Simulation summary

1. cubic diamond (C), tungsten interstitial, charge state q = 0: HSE06 (partly with r²SCAN force constants) + T-matrix (remark: not checked against measurements; from a small supercell, whose images affect the defect strongly) lowest phonon scattering resonance frequency (sharp or broad) from phase-shift analysis 5.2 THz
2. 3C-SiC, substitutional erbium impurity at the carbon site, charge state +3, Er relaxed off-center, resembling an interstitial–vacancy pair: PBEsol (partly with r²SCAN force constants) + T-matrix (remark: not checked against measurements; the defect's scattering is probably a little low; a charged defect's resonance can depend on the cell's size; from a small supercell, whose images affect the defect strongly) lowest phonon scattering resonance frequency (sharp or broad) from phase-shift analysis 2.2 THz
3. α-Al2O3 in R-3c, substitutional vanadium impurity at the aluminum site, -1 charge state with 3 unpaired e⁻: r²SCAN + T-matrix (remark: not checked against measurements; the defect's scattering is probably a little low; a charged defect's resonance can depend on the cell's size; leaves out scattering by the defect's spin or reorientation) lowest phonon scattering resonance frequency (sharp or broad) from phase-shift analysis 11 THz
4. w-AlN, substitutional selenium impurity at the nitrogen site, in the q = -1 charge state: HSE06 (partly with r²SCAN force constants) + T-matrix (remark: not checked against measurements; the defect's scattering is probably a little low; a charged defect's resonance can depend on the cell's size) lowest phonon scattering resonance frequency (sharp or broad) from phase-shift analysis 4.3 THz